Calculated properties

| crystal | space group | system | method | remark | formation enthalpy [eV] |
|---|---|---|---|---|---|
| Ca3Mg7Ag4 | C2/m | neutral Ca vacancy (14-fold site), 42-atom cell, from the pure elements | HSE06 | doubtful: it includes the strain energy of another functional's geometry | 1.8 |
| CaCoGa4 | Pmma | neutral Ca vacancy, 24-atom cell, from the pure elements | PET-OMat-S (machine-learned potential) | - | 2.4 |
| Sr2Cu4GeAs3 | P-4m2 | neutral interstitial N atom, 30-atom supercell, referenced to the pure elements | MS-B86bl | doubtful: it includes the strain energy of another functional's geometry | 1.4 |
| Ti2Ir3Rh3 | P-6m2 | neutral Rh vacancy, 24-atom supercell, referenced to the pure elements | PBEsol | - | 2.6 |